At the r2SCAN level, Zr3NS4 (R-3m, rhombohedral) shows a bulk modulus K of 39 GPa.
At the LDA level, LiYAu4 (F-43m, cubic) shows a bulk modulus K of 132 GPa.
According to r2SCAN+rVV10, Y3SbTe6 (C2/m) has a bulk modulus K of 35 GPa.
At the PBEsol level, MgZn2F6 (P4_2/mnm, tetragonal) shows a bulk modulus K of 106 GPa.
According to r2SCAN, Sc6Hf(CN2)2N6 (C2/m, monoclinic) has a bulk modulus K of 147 GPa.
According to r2SCAN, Sc2Be17 (R-3m) has a bulk modulus K of 116 GPa.
At the PBEsol level, Cr4ZrN5 (I4/m) shows a bulk modulus K of 265 GPa.
According to r2SCAN+rVV10, BiZnInOF6 (P2_1/c, monoclinic) has a bulk modulus K of 95 GPa.